Task: estimate the r2SCAN0 result for neutral Ga on the P site (next to 4 Ga) in ordered In$_{0.2}$Ga$_{0.8}$P$_{0.8}$Sb$_{0.2}$ (space group Imm2) (30-site supercell) (remark: doubtful: the moment doesn't fit the electron count, so bands are partly filled on this k-mesh).
Answer: theoretical largest energy gap near the Fermi level 0.736 eV, theoretical E$_{gap}$ (HOMO-LUMO) 0.000 eV, total spin moment m$_{s}$ of the cell 1 Bohr magnetons and maximum local spin moment 0.126 Bohr magnetons

Q: What does DD-r2SCANH give for a S atom occupying an O lattice site (site 4 of 11) in Bi$_{4}$Ta$_{2}$O$_{11}$ (space group P$\bar{1}$) (1 out of 22)?
A: The theoretical largest energy gap near the Fermi level is 4.167 eV and the theoretical E$_{gap}$ (HOMO-LUMO) is 4.167 eV.

When CuInTe2 (I-42d) is measured, the band gap is 1.01 eV (chalcopyrite).
Task: estimate the LC-ωPBE result for chalcopyrite CuInTe$_{2}$.
Answer: theoretical largest energy gap near the Fermi level 5.646 eV and theoretical E$_{gap}$ (HOMO-LUMO) 5.646 eV

Task: estimate the MGGAC result for an In atom occupying a Zn lattice site in Ag$_{2}$ZnSiO$_{4}$ (space group Pc) (1 out of 4).
Answer: theoretical largest energy gap near the Fermi level 0.866 eV and theoretical E$_{gap}$ (HOMO-LUMO) 0.000 eV

Measurements on undoped PtS (P42/mmc) find an optical gap of 0.8 eV (300 K, direct).
Q: What does RS-DDH give for Nb substituting for Pt in PtS (space group P42/mmc) (1 in 16) (remark: doubtful: the moment doesn't fit the electron count, so bands are partly filled on this k-mesh)?
A: The theoretical largest energy gap near the Fermi level is 0.249 eV, the theoretical E$_{gap}$ (HOMO-LUMO) is 0.000 eV, the total spin moment m$_{s}$ of the cell is 1.997 Bohr magnetons and the maximum local spin moment is 1.163 Bohr magnetons.

Q: What does DFT-r2SCAN give for a P atom occupying an O lattice site (site 2 of 3) in CsLi$_{2}$H$_{3}$O$_{3}$ (space group P2$_{1}$/m) (doped with 16.7% phosphorus)?
A: The theoretical largest energy gap near the Fermi level is 1.931 eV and the theoretical E$_{gap}$ (HOMO-LUMO) is 0.686 eV.

Q: What does HISS+SOC give for a Cs atom occupying a Rb lattice site (6-fold site) in Rb$_{4}$CdBr$_{6}$ (space group R$\bar{3}$c) (1 out of 16)?
A: The theoretical largest energy gap near the Fermi level is 4.905 eV and the theoretical E$_{gap}$ (HOMO-LUMO) is 4.905 eV.

Q: What does DFT-r2SCAN give for PbC$_{4}$O$_{4}$ (space group I4$_{1}$/amd)?
A: The theoretical largest energy gap near the Fermi level is 3.382 eV and the theoretical E$_{gap}$ (HOMO-LUMO) is 3.382 eV.

Q: What does DFT-HSE06 give for As substituting for P (site 2 of 2) in P2WO8 (space group C2/m) (1 in 8)?
A: The theoretical largest energy gap near the Fermi level is 3.658 eV and the theoretical E$_{gap}$ (HOMO-LUMO) is 3.658 eV.

Task: estimate the DFT (LDA) result for Sb substituting for Se (site 5 of 6) in Rb2ZnP2Se6 (space group P-1) (1 in 24).
Answer: theoretical largest energy gap near the Fermi level 0.623 eV and theoretical E$_{gap}$ (HOMO-LUMO) 0.343 eV

Task: estimate the DFT-HSE06 result for CaAl$_{2}$O$_{4}$ (space group P2$_{1}$/m).
Answer: theoretical largest energy gap near the Fermi level 6.900 eV and theoretical E$_{gap}$ (HOMO-LUMO) 6.900 eV

When undoped Mg2SiO4 (forsterite, Pnma) is measured, the optical gap is 7.5 eV (single crystal, onset of absorption, possibly excitonic, band gap may be higher, optical transmission).
Task: estimate the RS-DDH result for a Ge atom occupying a Mg lattice site in Mg$_{2}$SiO$_{4}$ (space group Fd$\bar{3}$m) (1 out of 8).
Answer: theoretical largest energy gap near the Fermi level 4.359 eV and theoretical E$_{gap}$ (HOMO-LUMO) 4.359 eV

Q: What does DFT-HSE06 give for a Bi atom occupying a Sb lattice site in Cs$_{2}$SnSb$_{2}$ (space group C2/c) (1 out of 12)?
A: The theoretical largest energy gap near the Fermi level is 1.240 eV and the theoretical E$_{gap}$ (HOMO-LUMO) is 1.240 eV.

Q: What does DFT-HSE06 give for a Ti atom occupying a vanadium lattice site in sulvanite-type Cu$_{3}$VTe$_{4}$ (space group P$\bar{4}$3m) (1 out of 4) (remark: doubtful: the k-mesh, or the interpolation on it, may be too coarse)?
A: The theoretical largest energy gap near the Fermi level is 1.293 eV.

Q: What does r2SCAN+D3(BJ) give for Zr substituting for Hf (site 3 of 4) in Hf4SSe7 (space group Pm) (1 in 8)?
A: The theoretical largest energy gap near the Fermi level is 0.760 eV and the theoretical E$_{gap}$ (HOMO-LUMO) is 0.760 eV.

Task: estimate the DFT-HSE06 result for a neutral interstitial O atom in In$_{6}$AlP$_{5}$Sb$_{2}$ (space group P1) (28-site supercell).
Answer: theoretical largest energy gap near the Fermi level 1.000 eV and theoretical E$_{gap}$ (HOMO-LUMO) 1.000 eV

Q: What does DFT-PBEsol give for neutral Hf on the Ti site in ordered MgHf$_{0.5}$Ti$_{0.5}$N$_{2}$ (space group P2/m) (32-site supercell)?
A: The theoretical largest energy gap near the Fermi level is 0.634 eV and the theoretical E$_{gap}$ (HOMO-LUMO) is 0.634 eV.

Task: estimate the DFT-HSE06 result for a neutral Mg interstitial in ordered Mg$_{1.5}$Zn$_{0.5}$SnO$_{4}$ (space group Imm2) (28-site supercell).
Answer: theoretical largest energy gap near the Fermi level 1.632 eV and theoretical E$_{gap}$ (HOMO-LUMO) 1.632 eV

Q: What does DFT-HSE06 give for Sn2Ge2Se3Te (space group Pm)?
A: The theoretical largest energy gap near the Fermi level is 1.037 eV and the theoretical E$_{gap}$ (HOMO-LUMO) is 1.037 eV.

Task: estimate the N12-SX result for Cs$_{3}$CdH$_{5}$ (space group I4/mcm).
Answer: theoretical largest energy gap near the Fermi level 3.631 eV and theoretical E$_{gap}$ (HOMO-LUMO) 3.631 eV

Task: estimate the r2SCAN0 result for a Ga atom occupying an In lattice site (next to 3 P and 1 Sb) in ordered InP$_{0.5}$As$_{0.25}$Sb$_{0.25}$ (space group P3m1) (1 out of 16) (remark: doubtful: the k-mesh, or the interpolation on it, may be too coarse).
Answer: theoretical largest energy gap near the Fermi level 0.939 eV and theoretical E$_{gap}$ (HOMO-LUMO) 0.939 eV

Task: estimate the DFT-HSE06 result for an Ag atom occupying an Au lattice site in AuCoS$_{2}$ (space group P2/c) (1 out of 8).
Answer: theoretical largest energy gap near the Fermi level 0.903 eV and theoretical E$_{gap}$ (HOMO-LUMO) 0.903 eV

Q: What does HSE06+D3(BJ) give for an As atom occupying a Se lattice site (site 1 of 7) in ordered In$_{0.625}$Ga$_{0.375}$Te$_{0.125}$Se$_{0.875}$ (space group Pm) (doped with 14.3% arsenic)?
A: The theoretical largest energy gap near the Fermi level is 0.832 eV and the theoretical E$_{gap}$ (HOMO-LUMO) is 0.000 eV.

Task: estimate the DD-RSH-CAM result for a neutral Ge vacancy defect in Ti$_{3}$GeO$_{8}$ (space group P$\bar{4}$m2) (48-site supercell) (remark: doubtful).
Answer: theoretical largest energy gap near the Fermi level 3.030 eV

Q: What does DFT-HSE06 give for Br substituting for Se (next to 2 Cd and 2 Hg) in MgCd2HgSe4 (space group Pmm2) (1 in 16)?
A: The theoretical largest energy gap near the Fermi level is 1.443 eV and the theoretical E$_{gap}$ (HOMO-LUMO) is 0.000 eV.

Q: What does HLE17 give for an Ag atom occupying a Zn lattice site in Mg$_{5}$ZnO$_{6}$ (space group P4/mmm) (1 out of 4)?
A: The theoretical largest energy gap near the Fermi level is 2.547 eV and the theoretical E$_{gap}$ (HOMO-LUMO) is 0.000 eV.

Task: estimate the PBE0 result for RbReO$_{4}$ (space group I4$_{1}$/a).
Answer: theoretical largest energy gap near the Fermi level 6.601 eV and theoretical E$_{gap}$ (HOMO-LUMO) 6.601 eV

Q: What does HSE12s give for MoSn$_{2}$O$_{6}$ (space group P4$_{2}$/mnm) (remark: doubtful)?
A: The theoretical largest energy gap near the Fermi level is 2.030 eV.

Task: estimate the DFT-PBEsol result for pyrite-type PtP$_{2}$ (space group Pa$\bar{3}$).
Answer: theoretical largest energy gap near the Fermi level 1.131 eV and theoretical E$_{gap}$ (HOMO-LUMO) 1.131 eV

Q: What does DFT-HSE06 give for a neutral Hg vacancy defect (site 2 of 2) in ordered Hg$_{0.75}$Zn$_{0.25}$Se (space group I$\bar{4}$2m) (32-site supercell)?
A: The theoretical largest energy gap near the Fermi level is 0.676 eV and the theoretical E$_{gap}$ (HOMO-LUMO) is 0.000 eV.

Task: estimate the DD-r2SCANH result for a Se atom occupying a Br lattice site in RbBrF$_{2}$ (space group P6$_{3}$/mmc) (1 out of 8).
Answer: theoretical largest energy gap near the Fermi level 2.586 eV, total spin moment m$_{s}$ of the cell 1 Bohr magnetons and maximum local spin moment 0.566 Bohr magnetons

Task: estimate the DFT-HSE06 result for a Se atom occupying an O lattice site in scheelite-type BaWO$_{4}$ (doped with 12.5% selenium).
Answer: theoretical largest energy gap near the Fermi level 4.273 eV and theoretical E$_{gap}$ (HOMO-LUMO) 4.273 eV